Calculations on a (001)-oriented orthorhombic KO4Cl surface (film thickness 3.6 Å) with PBE+D3(BJ) yield an EA of 1.79 eV.

With r²SCAN+D3(BJ), we obtain for gold substituting for palladium in palladium disulfide in Pbca (substitution level 1/8) (remark: doubtful: it includes the strain energy of another functional's geometry) an energy of substitution of 1.40 eV.

Calculations on selenium substituting for bromine in CdI2-type magnesium dibromide in P-3m1 (-0.5% (0001) epitaxial strain, dopant fraction 1/18) with BLYP+D3(BJ) (remark: doubtful: it includes the strain energy of another functional's geometry) yield an energy of substitution of 2.91 eV.

Calculations on InSc2Al2N5 (indium scandium aluminum nitride) in C2/m with mBJ yield a calculated band-gap energy of 2.11 eV.

Calculations on a (001) thin film of intermetallic Fe4Ni (thickness ≈ 7 Å, Ru substituted for the outermost Fe) with DFT (PBEsol) yield a D(E) averaged from about 0.2 eV below to about 0.2 eV above E_F of 1.659 states/eV per atom, a spin polarization near the Fermi level of -10.80 % and a maximum spin magnetic moment on a single atom of 2.498 μ_B.

With DFT (PBEsol), we obtain for a (0001)-oriented gadolinium trichloride surface in P6_3/m (film thickness 8.1 Å) an ionisation energy of 8.08 eV.

With DFT (r2SCAN), we obtain for MgInAlO4 (magnesium indium aluminum oxide) in Imma a lattice parameter a of 5.918 Å, a unit-cell parameter b of 6.127 Å and a cell parameter along the c axis of 8.595 Å.

With DFT (r2SCAN), we obtain for AgSb (silver antimonide) in P4/mmm (remark: doubtful: the cell and its end members may not have kept one structure) a mixing enthalpy (reference states: Ag and Sb, both in space group Fm-3m) of -3.549 meV/atom.